When a neutral Co-on-Y antisite in Y2Co3Ge in R-3m (24-atom cell) is calculated with PBEsol (remark: doubtful: the cells may be in different spin or electronic states, so their differences needn't come from the stated change), the density of states within about 0.4 eV of the Fermi energy is 1.193 states/eV per atom.